Calculated properties

| Formula | Functional | Remark | Result |
|---|---|---|---|
| amorphous Sn15Ga11Te74 | r²SCAN+rVV10 | a learned potential made the glass | density 5.729 g/cm³; Young's modulus 21.8 GPa; mean coordination 2.82; mean bond length 2.844 Å; formation energy -0.0892 eV/atom |
| a-Si0.91Zr0.09O1.797N0.135 | r²SCAN+rVV10 | a learned potential made the glass | density 2.501 g/cm³; Young's modulus 76.1 GPa; mean coordination of the cations 4.10; mean bond length 1.677 Å; formation energy -2.85 eV/atom |
| amorphous 22.7La2O3–41.1ZrO2–19.1Al2O3–17HfO2 (mol%) | r2SCAN | a learned potential made the glass | static dielectric constant 19.1 |
| a-Si0.68Mg0.22B0.1O1.153N0.384 | r²SCAN+rVV10 | a learned potential made the glass | mean bond length 1.742 Å; formation energy -2.39 eV/atom |
| Co39Ni29Nb20W12 metallic glass | r2SCAN | a learned potential made the glass | density 10.50 g/cm³; mean coordination 12.4; mean bond length 2.632 Å; formation energy 0.0711 eV/atom |
| amorphous Hf62Ba30Al8 oxide | r²SCAN+rVV10 | a learned potential made the glass | density 7.442 g/cm³; Young's modulus 89.8 GPa; mean coordination of the cations 6.30; mean bond length 2.322 Å; formation energy -3.57 eV/atom |
| a-Ge38Si19Se43 | HSE06 | a learned potential made the glass | calculated gap without tail states 1.82 eV |
| amorphous 72.6ZnO–27.4In2O3 (mol%) | r²SCAN+rVV10 | a learned potential made the glass | density 6.249 g/cm³; Young's modulus 102 GPa; mean coordination of the cations 4.72; mean bond length 2.070 Å; formation energy -1.64 eV/atom |
| amorphous Ge31As27Se29.4Te12.6 | r²SCAN+D3 | a learned potential made the glass | calculated gap without tail states 1.28 eV |
| amorphous 24.2Al2O3–38.5SiO2–26.1HfO2–11.2ZrO2 (mol%) | r2SCAN | a learned potential made the glass | static dielectric constant 9.75 |
| a-Ge10Se66Te24 | r²SCAN+rVV10 | a learned potential made the glass | density 4.670 g/cm³; Young's modulus 15.6 GPa; mean coordination 2.27; mean bond length 2.482 Å; formation energy 0.00922 eV/atom |
| amorphous Al50La37Si13 oxide | HSE06 | a learned potential made the glass | calculated gap with tail states 5.29 eV |
| amorphous 56.1HfO2–23.7Y2O3–20.1Al2O3 (mol%) | r2SCAN | a learned potential made the glass | static dielectric constant 16.2 |
| a-Ge37Sb5Se30Te28 | r²SCAN with HSE06's shift | a learned potential made the glass | refractive index at 1550 nm 3.661 |
| a-Si0.53Al0.47O0.723N0.695 | r²SCAN+rVV10 | a learned potential made the glass | density 2.925 g/cm³; Young's modulus 169 GPa; mean coordination of the cations 4.13; mean bond length 1.772 Å; formation energy -2.07 eV/atom |
| a-Si0.63B0.37O0.761N0.703 | r²SCAN+rVV10 | a learned potential made the glass | density 2.412 g/cm³; Young's modulus 113 GPa; mean coordination of the cations 3.59; mean bond length 1.608 Å; formation energy -1.85 eV/atom |
| amorphous 78In2O3–16.5SnO2–5.5Ga2O3 (mol%) | r2SCAN | a learned potential made the glass | static dielectric constant 15.1 |
| a-Si70B30 (density 2.232 g/cm³) | r²SCAN+rVV10 | a learned potential made the glass | Young's modulus 128 GPa; mean coordination 4.42; mean bond length 2.173 Å; formation energy 0.311 eV/atom; pressure -3.5 GPa |
| a-Ge34Se50Te16 | r²SCAN+rVV10 | a learned potential made the glass | density 4.547 g/cm³; Young's modulus 18.7 GPa; mean coordination 2.67; mean bond length 2.451 Å; formation energy -0.132 eV/atom |
| amorphous Al62Mg33Si5 oxide | r2SCAN | a learned potential made the glass | static dielectric constant 8.30 |
| amorphous As42Te58 | r²SCAN+rVV10 | a learned potential made the glass | Young's modulus 19.6 GPa; mean coordination 2.51; formation energy 0.118 eV/atom |
| amorphous 50.9In2O3–24.6Ga2O3–24.6WO3 (mol%) | r2SCAN | a learned potential made the glass | static dielectric constant 16.8 |
| a-Al0.73Zr0.27O1.189N0.297 | r2SCAN | a learned potential made the glass | static dielectric constant 13.4 |
| amorphous 86.4SnO2–13.6Ga2O3 (mol%) | r²SCAN with HSE06's shift | a learned potential made the glass | refractive index at 633 nm 2.040 |
| a-Ge29Si24Sb16Te31 | r²SCAN with HSE06's shift | a learned potential made the glass | refractive index at 1550 nm 4.518 |
| amorphous Ge27Si24Se26Te23 | r2SCAN | a learned potential made the glass | static dielectric constant 14.5 |
| amorphous 60HfO2–34.7ZrO2–5.3Al2O3 (mol%) | r²SCAN with HSE06's shift | a learned potential made the glass | calculated Tauc gap 5.29 eV; refractive index at 633 nm 2.099 |
| a-Si6Se73S21 | r²SCAN+rVV10 | a learned potential made the glass | density 3.635 g/cm³; Young's modulus 11.2 GPa; mean coordination 2.12; mean bond length 2.284 Å; formation energy -0.00203 eV/atom |
| amorphous 32.5Sc2O3–39.7ZrO2–27.8HfO2 (mol%) | r2SCAN | a learned potential made the glass | static dielectric constant 21.2 |
| amorphous 37In2O3–41.1MgO–21.9SnO2 (mol%) | r²SCAN+rVV10 | a learned potential made the glass | density 6.055 g/cm³; Young's modulus 120 GPa; mean coordination of the cations 5.53; mean bond length 2.114 Å; formation energy -2.06 eV/atom |
| amorphous 74.9ZnO–22.6SnO2–2.6In2O3 (mol%) | r²SCAN with HSE06's shift | a learned potential made the glass | refractive index at 633 nm 2.076 |
| a-Hf0.43La0.31Al0.26O1.025N0.46 | r²SCAN+rVV10 | a learned potential made the glass | density 7.195 g/cm³; Young's modulus 125 GPa; mean coordination of the cations 5.61; mean bond length 2.212 Å; formation energy -2.96 eV/atom |